## β-ZrF₄(100) with one added ZrF₄ unit, ligand transfer F* + Sn(acac)2 → acac* + SnF(acac), which hands acac to the added Zr atom (originally bonded to 6 F), 1.54 nm² cell
r2SCAN+rVV10 results
remark: the product has a lower form
reaction ZPE change, ΔZPE_rxn (separated products minus separated reactants): -0.01 eV

## aqueous cleavage of the Ge-Ge bond of Ge(OGeH₃)(GeH₃)₂-GeH₃ (a cluster model of germanium under its native oxide) by HF₂⁻, 3 further explicit waters, etchant at 1 mol/L, direct path with no adduct
ωB97M-V/SMD//B3LYP-D4 results
remark: this method missed its lab check; ωB97M-V's barriers for Ge and SiGe are far above those from measured etch rates
gas-phase electronic energy component of the Gibbs free energy of activation at 25 °C: 43.1 kJ mol⁻¹
continuum solvation term of the activation Gibbs energy ΔG‡ at 25 °C: 27.3 kJ mol⁻¹
zero-point component ΔE_ZPE of the Gibbs activation energy at 25 °C: -3.7 kJ mol⁻¹
thermal enthalpy part of the Gibbs energy barrier at 25 °C: 0.3 kJ mol⁻¹
ΔG‡ − ΔH‡ at 25 °C (entropic term, −TΔS‡): 55.7 kJ mol⁻¹

## Ru [P63/mmc], Ar migration by the interstitial mechanism, in the fastest direction, within the (001) plane, under 1 bar of Ar, as if the solution stayed dilute and no compound formed
r2SCAN+rVV10 + harmonic transition-state theory on rescaled r2SCAN geometries and vibrations results
remark: not checked against measurements; the small cell strains the interstitial, raising its energy; the small cell strains the saddle, raising its energy
base-10 logarithm of the permeability in atoms per meter per second at 100 °C: -187.7
base-10 logarithm of the permeability in atoms per meter per second at 400 °C: -97.3
base-10 logarithm of the permeability in atoms per meter per second at 800 °C: -55.3

## Bi_4 cluster on 1L-WS₂, unreacted with the surface
PBEsol results
remark: the same calculation in r2SCAN+rVV10 missed its lab check
energy of the non-flat (heaped or upright) geometry referenced to the flat-lying geometry: -1.90 eV

## CHNH* dissociating to CH* + NH* on Al/Cu-terminated η2 CuAl(001) in the b < c < a axis convention
harmonic transition-state theory on r2SCAN+rVV10//rev-vdW-DF2 results
remark: the same calculation in rev-vdW-DF2 missed its lab check on barriers
decadic logarithm of the forward rate coefficient in s⁻¹ at 200 °C: -4.0
decadic logarithm of the forward rate coefficient in s⁻¹ at 300 °C: -0.9
decadic logarithm of the forward rate coefficient in s⁻¹ at 400 °C: 1.2
log10 of the reverse rate constant in s⁻¹ at 300 °C, per site at unit coverages: -0.8

## β-Ga2O3 [C2/m], Ge on Ga's site next to Mg on Ga's site, charge +1, spin 1/2, on the Ga site with 4 O at a mean 1.84 Å and the Ga site with 6 O at a mean 2.00 Å, about C1 symmetry, nucleus: O with 2 Ga at 1.90 Å and 1 Mg at 2.10 Å, with the most spin
DD-PBE0 on HSE06 geometries results
isotropic hyperfine interaction with the oxygen-17 nucleus: -76.7 MHz
anisotropic ¹⁷O hyperfine coupling constant b (A∥ = a + 2b): -93.3 MHz
CQ(¹⁷O): -7.35 MHz
net spin within the atom's Voronoi cell: 0.586 electrons

## wurtzite AlN with Zn on 16.7% of the cation sites and Zr on 16.7% of the cation sites, (0001) film at +1% biaxial strain, one quasi-random Al32Zn8Zr8N48 cell, uniform polarization reversal through the layered hexagonal structure
r2SCAN+rVV10 results
average anion displacement during polarization switching, measured against the cations: 1.084 angstrom
path-averaged dynamical charge of the anion: -3.00 e

## diffusion of the pair of substitutional Mo and a vacancy on Si sites along the Σ11 (113)[1-10] symmetric tilt grain boundary in fluorite NiSi2
PBEsol results
remark: not checked against measurements
barrier height for diffusive migration along [1-10]: 2.04 eV
barrier height for diffusive migration along [33-2]: 2.58 eV

## a rearranged form of hydroxylated tetragonal SrTiO3(001), SrO-ended, with OH that bridge two Sr and lattice OH, after adsorbing 5.0 HF per nm², 1.21 nm² cell
rev-vdW-DF2//r2SCAN+rVV10 results
remark: a rebuilt layer, which a real surface needn't reach
modification-induced vacuum level shift, measured against the potential deep inside the slab: 0.82 eV

## HfB₂ [No. 191], Ti incorporated on the Hf sublattice (Ti_Hf), rich limits set by the pure elements or spontaneous vacancies, ignoring other compounds
r²SCAN results
remark: not checked against measurements; may not be converged with the cell's size
solution energy of Ti under Hf-rich conditions, relative to bulk Ti: 0.11 eV
solution energy of Ti under B-rich conditions, relative to bulk Ti: -3.10 eV

## α-quartz GeO2 [P3121], vacancy of Ge, net spin 1 μB at charge -3 and 0 μB at charge -4
r²SCAN results
remark: one charge is never the lowest (negative U); an unsure charge correction; one vibration describes it poorly; such barriers missed their lab check, and real ones can be far lower
classical barrier to electron trapping by the defect in charge state -3, from configuration-coordinate curves: 0.06 eV

## Ru on the Al site at the Σ5 (310)[001] symmetric tilt grain boundary of L1_2 Al₃Sc, 1.89 solute atoms per nm²
r²SCAN results
minimum Ru-Al distance: 2.47 angstrom
minimum Ru-Sc distance: 3.11 angstrom
change in grain boundary normal expansion with respect to the clean boundary: -0.09 angstrom

## HfZrO₄ [No. 7], H–F complex (Hᵢ–F_O), on the O site with 1 Hf + 2 Zr neighbours at a mean 2.11 Å, net spin 1 μB at charge +1 and 0 μB at charge 0, in a metastable form at charge +1
r²SCAN results
remark: one charge is never the lowest (negative U); such energies were too low in their lab check
Eem for electron capture at q = +1 (vertical, if radiative): 1.44 eV

## zinc-blende GaAs [No. 216], Os incorporated on the Ga sublattice (Os_Ga), charge 0, spin 1/2, about C3v symmetry, nucleus: Os with 4 As at 2.38 to 2.40 Å, part of the defect and with the most spin
PBEsol on HSE06 geometries results
remark: transition-metal guests' couplings missed their lab check; sensitive to the k-mesh; much of the isotropic part may be the PAW potential's error; the PAW potential made test molecules' isotropic parts too large; the orbital term is left out, and may be large; the isotropic part lacks core polarization
A_iso(¹⁸⁹Os): -21.0 MHz

## β-Si3N4(0001) with 6.0 Si-H and 6.0 NH per nm², recoil ejection of H from the surface, kick along the outward normal to the H atom, which has 1 H-N bond to the surface and lies 0.37 Å below the highest atom, 1.50 nm² cell at 0 K
RPBE on r2SCAN geometries results
remark: not checked against measurements
single-point removal energy of neutral H with no geometry optimization: 4.59 eV

## Sc/Cl co-substituted polar orthorhombic Hf₀.₅Zr₀.₅O₂, Sc at 6.25% of the cation sublattice and Cl at 3.12% of the anion sublattice, stress-free, one quasi-random Hf15Zr15Sc2O62Cl2 cell
HSE06 results
remark: not checked against measurements
Hill bulk modulus, BH: 191 GPa
Hill average of the shear modulus, μH: 104 GPa